Computed values

According to LAK ΔSCF on r2SCAN geometries, a Zn atom (with a share of the trapped electrons; neighbours O at 1.96, 1.98 and 2.18 Å; nearest metal In at 2.78 Å; 4.15 Å from the defect) at interstitial H (charge -1; as a hydroxyl; nearest metals Zn at 2.4 Å, Ga at 2.5 Å, Ga at 2.7 Å, Zn at 2.9 Å and Zn at 2.9 Å) in amorphous-phase InGaZnO₄ (remark: not checked against measurements; a learned potential made the glass; it may ionize in a larger cell; metals trap two of the electrons, and in HSE06 such forms are almost never as stable as charge +1; without the cell's charged background, about 0.2 eV higher per unit of positive charge) has a core-level Zn 2p binding-energy shift (relative to its element's mean in the defect-free film) of -0.53 eV.
At the HSE06 hybrid DFT level, Ru on Hf's site in free-standing monolayer 1T-HfS2 (remark: a hybrid suits the metal reservoir poorly; a lower bound, as the guest's own compounds aren't counted; not checked against measurements) shows a formation energy when neutral (Hf-rich, with Ru from hcp Ru) of 4.97 eV and a formation energy when neutral (S-rich, with Ru from hcp Ru) of -0.34 eV.
At the r2SCAN meta-GGA level, a stack of monoclinic HfO2(010) between W(110) electrodes with 5.6 more O per nm² (interface 2) (remark: one small model of the interface; the same calculation in HSE06 failed its lab check) shows an electron barrier from the Fermi level to the oxide's CBM of 1.51 eV.
At the transition-state theory on r2SCAN+rVV10 level, one Ru adatom at the A step of Ag(111), the step with a square microfacet (remark: this method missed its lab check on barriers; the adatom is metastable, as it's lower once it enters or rearranges the surface) shows a rate per path of descending the step by a hop (25 °C) of 15 s⁻¹, a rate per path of descending the step by a hop (100 °C) of 2600 s⁻¹, a rate per path of descending the step by a hop (250 °C) of 920000 s⁻¹ and a rate per path of descending the step by a hop (400 °C) of 2.4e+07 s⁻¹.